Zr3Cu2Tl2 (Cmmm)
functional: r²SCAN
formation enthalpy: -0.16 eV/atom

Tl2HgSnTe4 (I-42m)
functional: r²SCAN
formation enthalpy: -0.30 eV/atom

Ca9In3O2 (P-3m1)
functional: r²SCAN
formation enthalpy: -1.22 eV/atom

Sr2Sn (Pnma)
functional: r²SCAN
formation enthalpy: -0.75 eV/atom